DFT results

Within r²SCAN, an O atom (bonded to 2 In, 1 Ga and 1 Zn; 3.31 Å from the defect) at an O vacancy (charge +2; the missing O was bonded to 1 In, 1 Ga and 1 Zn; nearest metals Zn at 2.0 Å, Ga at 2.3 Å, In at 2.5 Å, Ga at 3.1 Å and Ga at 3.3 Å) in amorphous form of InGaZnO4 (remark: such values missed their lab check; a learned potential made the glass) is found to have a C_Q(¹⁷O) of 3.89 MHz and an EFG tensor asymmetry of 0.27.